Calculated properties

According to MACE-MPA-0 (machine-learned potential), the (11-20) surface of MgCdZn2O4 in P3m1 (6.6 Å film) has a γ_surf of 0.85 J/m^2. At the GGA-PBE level, a two-dimensional (2D) nanosheet of ordered W0.5Mo0.5Se2 shows an ionization potential of 5.18 eV.